Computed values

Compound  Symmetry  Method  E$_{form}$ [eV/atom]
CrNiC  P2$_{1}$/m  DFT (r2SCAN)  0.09
Cr$_{6}$CN$_{3}$  R3  DFT (r2SCAN)  -0.33
MgSc$_{2}$TaS$_{6}$  C2/m  r2SCAN+rVV10  -1.76
Au6AlSi  C2/c  DFT (r2SCAN)  -0.10